r2SCAN+rVV10 predicts that Cmcm SrSn(001) on P63/mmc MoS2(0001), fit 2 has a shortest nearest-neighbour distance across the interface of 2.95 angstrom and an interface dipole (ID) of -1.15 eV.
r2SCAN+rVV10 gives Cu6Sn5(100) [C2/c] on TiO2(101) [I41/amd] a shortest nearest-neighbour distance across the interface of 1.94 angstrom and an interface dipole (ID) of -0.603 eV.
r2SCAN+rVV10 gives Pt(110) [Fm-3m] on CrSi2(10-10) [P6222] a shortest nearest-neighbour distance across the interface of 2.26 angstrom.
r2SCAN+rVV10 gives LaSb(100) [Fm-3m] on HgI2(001) [P42/nmc] a shortest nearest-neighbour distance across the interface of 3.37 angstrom and an interface dipole (ID) of -0.979 eV.
r2SCAN+rVV10 gives TaSi2(10-10) [P6422] on ZrSe2(0001) [P-3m1] a shortest nearest-neighbour distance across the interface of 2.60 angstrom and an interface dipole (ID) of -1.41 eV.
r2SCAN+rVV10 gives Y5Si3(0001) [P63/mcm] on CdS(0001)A [P63mc] a shortest nearest-neighbour distance across the interface of 2.67 angstrom and an interface dipole (ID) of -1.40 eV.
r2SCAN+rVV10 predicts that Pt2Si(112) [I4/mmm] on Cu2HgGeS4(001) [I-42m] has a shortest nearest-neighbour distance across the interface of 2.55 angstrom and an interface dipole (ID) of 0.687 eV.
r2SCAN+rVV10 gives Fddd BaAu2P4(001) on Fd-3m Ge(110) a shortest nearest-neighbour distance across the interface of 2.35 angstrom.
r2SCAN+rVV10 predicts that LaS(100) [Fm-3m] on Sb2S3(100) [Pnma] has a shortest nearest-neighbour distance across the interface of 2.71 angstrom and an interface dipole (ID) of -2.49 eV.
r2SCAN+rVV10 gives Pm-3m RuAl(110) on Ia-3 Y2O3(110) a shortest nearest-neighbour distance across the interface of 1.86 angstrom and an interface dipole (ID) of 2.39 eV.
r2SCAN+rVV10 gives Pm-3m RuAl(110) on P42/mnm GeO2(110), fit 3 a shortest nearest-neighbour distance across the interface of 1.99 angstrom and an interface dipole (ID) of -1.64 eV.
r2SCAN+rVV10 predicts that Fm-3m ThN(111) on C2/m Lu2Si2O7(010), fit 3 has a shortest nearest-neighbour distance across the interface of 2.20 angstrom and an interface dipole (ID) of 2.35 eV.
r2SCAN+rVV10 predicts that Pnma Ni2Si(001) on I4/mmm K2HgO2(110) has a shortest nearest-neighbour distance across the interface of 1.60 angstrom and an interface dipole (ID) of 2.13 eV.
r2SCAN+rVV10 predicts that VP(10-10) [P63/mmc] on Rb2HgO2(001) [I4/mmm] has a shortest nearest-neighbour distance across the interface of 3.48 angstrom and an interface dipole (ID) of 1.88 eV.
r2SCAN+rVV10 predicts that Ni3Ge(110) [Pm-3m] on In2O3(110) [Ia-3] has a shortest nearest-neighbour distance across the interface of 1.83 angstrom and an interface dipole (ID) of -0.192 eV.
r2SCAN+rVV10 gives FePt(101) [P4/mmm] on CaCd2Sb2(0001) [P-3m1] a shortest nearest-neighbour distance across the interface of 2.72 angstrom and an interface dipole (ID) of 1.13 eV.